Simulation summary

Within r²SCAN, GaN (P63mc) with Cl on 1.39% of the N sites (6.1×10²⁰ cm⁻³) (periodic array of neutral dopants, at the undoped r2SCAN lattice) (remark: not checked against measurements) is found to have an average linear lattice strain if the cell were allowed to relax of 0.485 %, a c-axis lattice strain upon cell relaxation of 0.586 %, a strain ⊥ c expected on cell optimisation of 0.434 %, a relative change in lattice parameter per unit dopant concentration of 7.94 Å^3 and a computed strain-only band gap change ΔE_g on doping of -0.103 eV. Within r²SCAN, Zn2SnO4 (P4122) with Al/(Al+Zn) = 3.12% (7.7×10²⁰ cm⁻³) (periodic dopant array (neutral), site among 6 O, lattice not relaxed for doping (undoped r2SCAN)) (remark: not checked against measurements) is found to have an average linear lattice strain if the cell were allowed to relax of -0.004 %, a c-axis lattice strain upon cell relaxation of 0.063 %, a strain ⊥ c expected on cell optimisation of -0.037 %, a relative change in lattice parameter per unit dopant concentration of -0.05 Å^3 and a computed strain-only band gap change ΔE_g on doping of -0.002 eV. diamond (Fd-3m) with 1.56% of the C atoms replaced by Tl (2.8×10²¹ cm⁻³) (neutral dopants on a regular lattice, r2SCAN cell of the dopant-free crystal) was studied in r²SCAN, where its average linear lattice strain if the cell were allowed to relax equals 1.731 % and its relative change in lattice parameter per unit dopant concentration equals 6.25 Å^3. Ga-substituted AlN (P63mc, Al-site dopant fraction 2.78%, dopant concentration 1.3×10²¹ cm⁻³) (neutral dopants on a regular lattice, r2SCAN cell of the dopant-free crystal) was studied in r²SCAN (remark: not checked against measurements), where its average linear lattice strain if the cell were allowed to relax equals 0.094 %, its c-axis lattice strain upon cell relaxation equals 0.147 %, its strain ⊥ c expected on cell optimisation equals 0.068 %, its relative change in lattice parameter per unit dopant concentration equals 0.71 Å^3 and its computed strain-only band gap change ΔE_g on doping equals -0.022 eV. Within r²SCAN+rVV10, 2H-WS2 (P63/mmc) substitutionally doped with technetium to 7.7×10²⁰ cm⁻³ (4.17% of the tungsten sites) (bulk layered crystal, periodic array of neutral dopants, at the undoped r2SCAN+rVV10 lattice, site symmetry mm2) (remark: not checked against measurements; another form is close in energy, and other methods may prefer it) is found to have an average linear lattice strain if the cell were allowed to relax of -0.010 %, a c-axis lattice strain upon cell relaxation of -0.077 %, a strain ⊥ c expected on cell optimisation of 0.024 %, a relative change in lattice parameter per unit dopant concentration of -0.13 Å^3 and a computed strain-only band gap change ΔE_g on doping of -0.004 eV. Within r²SCAN, Se-substituted AlN (P63mc, N-site dopant fraction 6.25%, dopant concentration 3.0×10²¹ cm⁻³) (neutral dopants on a regular lattice, r2SCAN cell of the dopant-free crystal) (remark: not checked against measurements; the structure may be peculiar to so small a cell) is found to have an average linear lattice strain if the cell were allowed to relax of 1.843 %, a c-axis lattice strain upon cell relaxation of 2.213 %, a strain ⊥ c expected on cell optimisation of 1.658 %, a relative change in lattice parameter per unit dopant concentration of 6.14 Å^3 and a computed strain-only band gap change ΔE_g on doping of -0.477 eV. Zr-substituted GaN (P63mc, Ga-site dopant fraction 6.25%, dopant concentration 2.7×10²¹ cm⁻³) (neutral dopants on a regular lattice, r2SCAN cell of the dopant-free crystal) was studied in r²SCAN (remark: not checked against measurements), where its average linear lattice strain if the cell were allowed to relax equals 1.068 %, its c-axis lattice strain upon cell relaxation equals 0.983 %, its strain ⊥ c expected on cell optimisation equals 1.111 %, its relative change in lattice parameter per unit dopant concentration equals 3.89 Å^3 and its computed strain-only band gap change ΔE_g on doping equals -0.211 eV. Within r²SCAN, Mn-doped Ge (Fd-3m, 6.8×10²⁰ cm⁻³, 1.56 at.% substitutional Mn) (neutral dopants on a regular lattice, r2SCAN cell of the dopant-free crystal) is found to have an average linear lattice strain if the cell were allowed to relax of 0.052 % and a relative change in lattice parameter per unit dopant concentration of 0.76 Å^3.